Calculations on yttrium gold telluride (YAuTe2) in R-3m with PET-MAD-S 1.6 (machine-learned potential) (remark: without LO-TO splitting) yield a highest phonon wavenumber at q = 0 (without LO–TO splitting) of 151 1/cm.
Calculations on zirconium indium nitride (Zr5In2N3) in R-3m with PET-OMat-S (machine-learned potential) (remark: without LO-TO splitting) yield a highest phonon wavenumber at q = 0 (without LO–TO splitting) of 500 1/cm.